DFT results

compound	symmetry	method	calculated minimum direct band gap [eV]
gold monoselenide (AuSe)	C2/m, #12	r²SCANh	1.76